As measured, F2Sn (C2/c) has a Debye temperature of 198.4 K (monoclinic, single crystal, 293 K, from elastic constants, from Hill average velocities).
Q: What does DFT (r2SCAN) give for monoclinic F₂Sn?
A: The phonon cutoff frequency is 509 cm-1, the highest LO phonon frequency at Γ is 509 cm-1, the average phonon frequency is 188 cm-1, the Debye temperature from the first moment of the phonon density of states is 361 K, the width of the widest forbidden frequency range between phonon bands is 22 cm-1 and the vibrational energy at 0 K is 35.0 meV per atom.

Q: What does DFT (r2SCAN) give for trippkeite (As₂CuO₄)?
A: The phonon cutoff frequency is 784 cm-1, the average phonon frequency is 340 cm-1, the Debye temperature from the first moment of the phonon density of states is 652 K, the width of the widest forbidden frequency range between phonon bands is 47 cm-1, the vibrational energy at 0 K is 63.2 meV per atom and the specific heat at constant volume at 298 K is 0.487 kJ/(kg K).

Q: What does DFT (r2SCAN) give for HfO₆SnTi in P4₂nm, #102?
A: The phonon cutoff frequency is 789 cm-1, the average phonon frequency is 370 cm-1, the Debye temperature from the first moment of the phonon density of states is 709 K, the width of the widest forbidden frequency range between phonon bands is 24 cm-1, the vibrational energy at 0 K is 68.8 meV per atom and the specific heat at constant volume at 298 K is 0.384 kJ/(kg K).

Q: What does r²SCAN+rVV10 give for AgAl₃As₂Te₂ in P4̄m2, #115?
A: The phonon cutoff frequency is 381 cm-1, the average phonon frequency is 190 cm-1, the Debye temperature from the first moment of the phonon density of states is 365 K, the width of the widest forbidden frequency range between phonon bands is 93 cm-1, the vibrational energy at 0 K is 35.4 meV per atom and the specific heat at constant volume at 298 K is 0.307 kJ/(kg K).

Q: What does r²SCAN+rVV10 give for AsO₄P in Pnma, #62?
A: The phonon cutoff frequency is 1268 cm-1, the highest LO phonon frequency at Γ is 1268 cm-1, the average phonon frequency is 486 cm-1, the Debye temperature from the first moment of the phonon density of states is 933 K, the width of the widest forbidden frequency range between phonon bands is 168 cm-1 and the vibrational energy at 0 K is 90.5 meV per atom.

Q: What does DFT (r2SCAN) give for Mg₂S₄Sn in Pnma, #62?
A: The phonon cutoff frequency is 421 cm-1, the highest LO phonon frequency at Γ is 421 cm-1, the average phonon frequency is 218 cm-1, the Debye temperature from the first moment of the phonon density of states is 419 K, the width of the widest forbidden frequency range between phonon bands is 16 cm-1 and the vibrational energy at 0 K is 40.6 meV per atom.

Q: What does DFT (r2SCAN) give for MoZn6 in Fm-3m?
A: The phonon cutoff frequency is 252 cm-1, the average phonon frequency is 148 cm-1, the Debye temperature from the first moment of the phonon density of states is 283 K, the width of the widest forbidden frequency range between phonon bands is 0 cm-1, the vibrational energy at 0 K is 27.5 meV per atom and the specific heat at constant volume at 298 K is 0.341 kJ/(kg K).

Q: What does r²SCAN+rVV10 give for I₄PbSr₄ in C2/m, #12?
A: The phonon cutoff frequency is 158 cm-1, the highest LO phonon frequency at Γ is 158 cm-1, the average phonon frequency is 80 cm-1, the Debye temperature from the first moment of the phonon density of states is 153 K, the width of the widest forbidden frequency range between phonon bands is 0 cm-1 and the vibrational energy at 0 K is 14.8 meV per atom.

Task: estimate the DFT (r2SCAN) result for BCCa₃Cl₂N in Pnma, #62.
Answer: phonon cutoff frequency 1626 cm-1, highest LO phonon frequency at Γ 1626 cm-1, average phonon frequency 335 cm-1, Debye temperature from the first moment of the phonon density of states 642 K, width of the widest forbidden frequency range between phonon bands 526 cm-1 and vibrational energy at 0 K 62.2 meV per atom

Task: estimate the r²SCAN+rVV10 result for Sb₂Se₂Te in R3m, #160.
Answer: phonon cutoff frequency 195 cm-1, average phonon frequency 101 cm-1, Debye temperature from the first moment of the phonon density of states 195 K, width of the widest forbidden frequency range between phonon bands 0 cm-1, vibrational energy at 0 K 18.9 meV per atom and specific heat at constant volume at 298 K 0.230 kJ/(kg K)

Q: What does r²SCAN+rVV10 give for CuFS₂ in C222₁, #20?
A: The phonon cutoff frequency is 655 cm-1, the average phonon frequency is 239 cm-1, the Debye temperature from the first moment of the phonon density of states is 458 K, the width of the widest forbidden frequency range between phonon bands is 175 cm-1, the vibrational energy at 0 K is 44.4 meV per atom and the specific heat at constant volume at 298 K is 0.595 kJ/(kg K).

Task: estimate the DFT (r2SCAN) result for HgS₂Zn in Pmc2₁, #26.
Answer: phonon cutoff frequency 332 cm-1, highest LO phonon frequency at Γ 332 cm-1, average phonon frequency 178 cm-1, Debye temperature from the first moment of the phonon density of states 341 K, width of the widest forbidden frequency range between phonon bands 47 cm-1 and vibrational energy at 0 K 33.0 meV per atom

Q: What does r²SCAN+rVV10 give for Bi₂O₄Sr in C2/m, #12?
A: The phonon cutoff frequency is 687 cm-1, the highest LO phonon frequency at Γ is 687 cm-1, the average phonon frequency is 264 cm-1, the Debye temperature from the first moment of the phonon density of states is 506 K, the width of the widest forbidden frequency range between phonon bands is 23 cm-1 and the vibrational energy at 0 K is 49.1 meV per atom.

Task: estimate the r²SCAN+rVV10 result for Bi₄Se₃Te₃ in Cm, #8.
Answer: phonon cutoff frequency 166 cm-1, highest LO phonon frequency at Γ 165 cm-1, average phonon frequency 91 cm-1, Debye temperature from the first moment of the phonon density of states 175 K, width of the widest forbidden frequency range between phonon bands 0 cm-1 and vibrational energy at 0 K 17.0 meV per atom

Q: What does r²SCAN+rVV10 give for CeLa₃Na₄S₈ in R3̄m, #166?
A: The phonon cutoff frequency is 300 cm-1, the highest LO phonon frequency at Γ is 300 cm-1, the average phonon frequency is 166 cm-1, the Debye temperature from the first moment of the phonon density of states is 319 K, the width of the widest forbidden frequency range between phonon bands is 0 cm-1 and the vibrational energy at 0 K is 30.9 meV per atom.

Q: What does DFT (r2SCAN) give for Ag₄F₁₀Hf in I4/m, #87 (remark: has imaginary modes; may be too low, without LO-TO splitting)?
A: The phonon cutoff frequency is 526 cm-1.

Q: What does DFT (r2SCAN) give for O₅TeZr in C2/c, #15?
A: The phonon cutoff frequency is 968 cm-1, the highest LO phonon frequency at Γ is 967 cm-1, the average phonon frequency is 397 cm-1, the Debye temperature from the first moment of the phonon density of states is 762 K, the width of the widest forbidden frequency range between phonon bands is 43 cm-1 and the vibrational energy at 0 K is 73.9 meV per atom.

Task: estimate the DFT (r2SCAN) result for Zn(OH)2 in P212121.
Answer: phonon cutoff frequency 3444 cm-1, highest LO phonon frequency at Γ 3444 cm-1, average phonon frequency 885 cm-1, Debye temperature from the first moment of the phonon density of states 1699 K, width of the widest forbidden frequency range between phonon bands 2072 cm-1 and vibrational energy at 0 K 164.7 meV per atom

Task: estimate the DFT (r2SCAN) result for CrB-type GeY in Cmcm, #63.
Answer: phonon cutoff frequency 215 cm-1, average phonon frequency 148 cm-1, Debye temperature from the first moment of the phonon density of states 284 K, width of the widest forbidden frequency range between phonon bands 0 cm-1, vibrational energy at 0 K 27.5 meV per atom and specific heat at constant volume at 298 K 0.295 kJ/(kg K)

Task: estimate the r²SCAN+rVV10 result for C₁₂H₁₄CuN₄O₅ in C2, #5.
Answer: phonon cutoff frequency 3591 cm-1, highest LO phonon frequency at Γ 3589 cm-1, average phonon frequency 1097 cm-1, Debye temperature from the first moment of the phonon density of states 2105 K, width of the widest forbidden frequency range between phonon bands 1458 cm-1 and vibrational energy at 0 K 204.1 meV per atom

Task: estimate the DFT (r2SCAN) result for AsTeO5 in C2/c (remark: has imaginary modes; may be too low, without LO-TO splitting).
Answer: phonon cutoff frequency 827 cm-1

Task: estimate the r²SCAN+rVV10 result for CdHg₂S₃ in Cc, #9.
Answer: phonon cutoff frequency 296 cm-1, average phonon frequency 157 cm-1, Debye temperature from the first moment of the phonon density of states 300 K, width of the widest forbidden frequency range between phonon bands 69 cm-1, vibrational energy at 0 K 29.1 meV per atom and specific heat at constant volume at 298 K 0.230 kJ/(kg K)

Q: What does r²SCAN+rVV10 give for Al₄InSb₅ in Imm2, #44?
A: The phonon cutoff frequency is 335 cm-1, the highest LO phonon frequency at Γ is 330 cm-1, the average phonon frequency is 183 cm-1, the Debye temperature from the first moment of the phonon density of states is 350 K, the width of the widest forbidden frequency range between phonon bands is 100 cm-1 and the vibrational energy at 0 K is 34.0 meV per atom.

Q: What does r²SCAN+U give for Cr₃O₄ in I4₁/amd, #141?
A: The phonon cutoff frequency is 664 cm-1, the highest LO phonon frequency at Γ is 657 cm-1, the average phonon frequency is 389 cm-1, the Debye temperature from the first moment of the phonon density of states is 746 K, the width of the widest forbidden frequency range between phonon bands is 0 cm-1 and the vibrational energy at 0 K is 72.3 meV per atom.